DFT results

Q: What does DFT (r2SCAN) give for hexagonal Zr5AlPb3 [P6_3/mcm, no. 193]?
A: The interband contribution to ε2 at 3 eV is 14 and the interband contribution to ε2 at 5 eV is 13.

Q: What does DFT (r2SCAN) give for orthorhombic Zr3NiPt2ZnIn2 [Amm2, no. 38]?
A: The interband contribution to ε2 at 3 eV is 16 and the interband contribution to ε2 at 5 eV is 9.8.

Task: estimate the DFT (r2SCAN) result for Pd7Au5 [C2/m].
Answer: interband contribution to ε2 at 0.5 eV 72, interband contribution to ε2 at 0.75 eV 53, interband contribution to ε2 at 1 eV 38, interband contribution to ε2 at 1.25 eV 30, interband contribution to ε2 at 1.5 eV 25 and interband contribution to ε2 at 2 eV 18

Task: estimate the DFT (r2SCAN) result for orthorhombic SrAcPt2 [Amm2, no. 38].
Answer: interband contribution to ε2 at 0.5 eV 20, interband contribution to ε2 at 0.75 eV 17, interband contribution to ε2 at 1 eV 9.9, interband contribution to ε2 at 1.25 eV 9.0, interband contribution to ε2 at 1.5 eV 12 and interband contribution to ε2 at 2 eV 14

Q: What does DFT (r2SCAN) give for tetragonal HfIn3 [I4/mmm, no. 139]?
A: The interband contribution to ε2 at 3 eV is 25 and the interband contribution to ε2 at 5 eV is 8.2.

Task: estimate the DFT (r2SCAN) result for orthorhombic Sc2SbS [Pnma, no. 62].
Answer: interband contribution to ε2 at 0.5 eV 27, interband contribution to ε2 at 0.75 eV 20, interband contribution to ε2 at 1 eV 15, interband contribution to ε2 at 1.25 eV 13, interband contribution to ε2 at 1.5 eV 11 and interband contribution to ε2 at 2 eV 8.1

Q: What does DFT (r2SCAN) give for RhIrGa2 [P4/mmm]?
A: The interband contribution to ε2 at 0.5 eV is 25, the interband contribution to ε2 at 0.75 eV is 23, the interband contribution to ε2 at 1 eV is 23, the interband contribution to ε2 at 1.25 eV is 22, the interband contribution to ε2 at 1.5 eV is 17 and the interband contribution to ε2 at 2 eV is 16.

Task: estimate the DFT (r2SCAN) result for hexagonal Y3Mg3Ir2Al [P-62m, no. 189].
Answer: interband contribution to ε2 at 0.5 eV 84, interband contribution to ε2 at 0.75 eV 52, interband contribution to ε2 at 1 eV 33, interband contribution to ε2 at 1.25 eV 27, interband contribution to ε2 at 1.5 eV 26 and interband contribution to ε2 at 2 eV 21

Q: What does DFT (r2SCAN) give for orthorhombic ScHfZr4 [Immm, no. 71]?
A: The interband contribution to ε2 at 0.5 eV is 89, the interband contribution to ε2 at 0.75 eV is 57, the interband contribution to ε2 at 1 eV is 40, the interband contribution to ε2 at 1.25 eV is 27, the interband contribution to ε2 at 1.5 eV is 26 and the interband contribution to ε2 at 2 eV is 22.

Q: What does DFT (r2SCAN) give for orthorhombic NbRh5 [Cmmm, no. 65]?
A: The interband contribution to ε2 at 3 eV is 27 and the interband contribution to ε2 at 5 eV is 6.7.

Q: What does DFT (r2SCAN) give for PbY2O2 [I4/mmm]?
A: The interband contribution to ε2 at 3 eV is 3.9 and the interband contribution to ε2 at 5 eV is 4.9.

Task: estimate the DFT (r2SCAN) result for orthorhombic YTi2Si4 [Immm, no. 71].
Answer: interband contribution to ε2 at 3 eV 13 and interband contribution to ε2 at 5 eV 13

Q: What does DFT (r2SCAN) give for cubic CaY3Co [Pm-3m, no. 221]?
A: The interband contribution to ε2 at 3 eV is 11 and the interband contribution to ε2 at 5 eV is 3.1.

Q: What does DFT (r2SCAN) give for tetragonal Mo9NiSi6 [I-42m, no. 121]?
A: The interband contribution to ε2 at 3 eV is 17 and the interband contribution to ε2 at 5 eV is 12.

Task: estimate the DFT (r2SCAN) result for rhombohedral La8C3NCl4 [R-3m, no. 166].
Answer: interband contribution to ε2 at 0.5 eV 15, interband contribution to ε2 at 0.75 eV 12, interband contribution to ε2 at 1 eV 7.5, interband contribution to ε2 at 1.25 eV 8.9, interband contribution to ε2 at 1.5 eV 9.2 and interband contribution to ε2 at 2 eV 4.0

Q: What does DFT (r2SCAN) give for EuCoOS [P63mc]?
A: The interband contribution to ε2 at 0.5 eV is 21, the interband contribution to ε2 at 0.75 eV is 14, the interband contribution to ε2 at 1 eV is 9.2, the interband contribution to ε2 at 1.25 eV is 4.5, the interband contribution to ε2 at 1.5 eV is 3.5 and the interband contribution to ε2 at 2 eV is 2.7.

Task: estimate the DFT (r2SCAN) result for ScMgPtAu [F-43m].
Answer: interband contribution to ε2 at 0.5 eV 140, interband contribution to ε2 at 0.75 eV 31, interband contribution to ε2 at 1 eV 11, interband contribution to ε2 at 1.25 eV 5.3, interband contribution to ε2 at 1.5 eV 3.7 and interband contribution to ε2 at 2 eV 4.1

Task: estimate the DFT (r2SCAN) result for Ba2GaAl7 [P-4m2].
Answer: interband contribution to ε2 at 3 eV 17 and interband contribution to ε2 at 5 eV 4.3

Task: estimate the DFT (r2SCAN) result for rhombohedral SrCuAu4Ga2 [R-3m, no. 166].
Answer: interband contribution to ε2 at 0.5 eV 55, interband contribution to ε2 at 0.75 eV 31, interband contribution to ε2 at 1 eV 30, interband contribution to ε2 at 1.25 eV 24, interband contribution to ε2 at 1.5 eV 20 and interband contribution to ε2 at 2 eV 17

Task: estimate the DFT (r2SCAN) result for tetragonal SrRh2InSn [P4/nmm, no. 129].
Answer: interband contribution to ε2 at 0.5 eV 62, interband contribution to ε2 at 0.75 eV 61, interband contribution to ε2 at 1 eV 32, interband contribution to ε2 at 1.25 eV 27, interband contribution to ε2 at 1.5 eV 21 and interband contribution to ε2 at 2 eV 13

Task: estimate the DFT (r2SCAN) result for orthorhombic Y4Ni3Ag [Pmm2, no. 25].
Answer: interband contribution to ε2 at 3 eV 11 and interband contribution to ε2 at 5 eV 4.8

Task: estimate the DFT (r2SCAN) result for tetragonal Sc2Ir5AlSi2 [P4/mbm, no. 127].
Answer: interband contribution to ε2 at 0.5 eV 63, interband contribution to ε2 at 0.75 eV 26, interband contribution to ε2 at 1 eV 16, interband contribution to ε2 at 1.25 eV 14, interband contribution to ε2 at 1.5 eV 12 and interband contribution to ε2 at 2 eV 12

Q: What does DFT (r2SCAN) give for monoclinic Y2Mg3Ga2 [C2/m, no. 12]?
A: The interband contribution to ε2 at 3 eV is 11 and the interband contribution to ε2 at 5 eV is 6.1.

Task: estimate the DFT (r2SCAN) result for Ca3Ga9Al2 [Immm].
Answer: interband contribution to ε2 at 3 eV 19 and interband contribution to ε2 at 5 eV 5.2

Task: estimate the DFT (r2SCAN) result for orthorhombic Sc5MoRu6 [Immm, no. 71].
Answer: interband contribution to ε2 at 0.5 eV 37, interband contribution to ε2 at 0.75 eV 27, interband contribution to ε2 at 1 eV 12, interband contribution to ε2 at 1.25 eV 15, interband contribution to ε2 at 1.5 eV 26 and interband contribution to ε2 at 2 eV 24

Task: estimate the DFT (r2SCAN) result for monoclinic Ca2Cu2Sn3 [C2/m, no. 12].
Answer: interband contribution to ε2 at 0.5 eV 77, interband contribution to ε2 at 0.75 eV 41, interband contribution to ε2 at 1 eV 34, interband contribution to ε2 at 1.25 eV 25, interband contribution to ε2 at 1.5 eV 25 and interband contribution to ε2 at 2 eV 16

Q: What does DFT (r2SCAN) give for cubic ordered Ba0.5Sr0.5In [Fm-3m, no. 225]?
A: The interband contribution to ε2 at 3 eV is 4.4 and the interband contribution to ε2 at 5 eV is 4.2.

Q: What does DFT (r2SCAN) give for rhombohedral Hf3Pt4 [R-3, no. 148]?
A: The interband contribution to ε2 at 3 eV is 12 and the interband contribution to ε2 at 5 eV is 12.

Q: What does DFT (r2SCAN) give for La2PdGa2 [C2/m]?
A: The interband contribution to ε2 at 3 eV is 11 and the interband contribution to ε2 at 5 eV is 7.4.

Task: estimate the DFT (r2SCAN) result for monoclinic La3Co2In3 [C2/m, no. 12].
Answer: interband contribution to ε2 at 3 eV 14 and interband contribution to ε2 at 5 eV 7.2

Task: estimate the DFT (r2SCAN) result for orthorhombic Mg3Zn11 [Immm, no. 71].
Answer: interband contribution to ε2 at 3 eV 9.8 and interband contribution to ε2 at 5 eV 1.8

Task: estimate the DFT (r2SCAN) result for rhombohedral Mg4Ag3Bi [R-3m, no. 166].
Answer: interband contribution to ε2 at 3 eV 8.2 and interband contribution to ε2 at 5 eV 2.8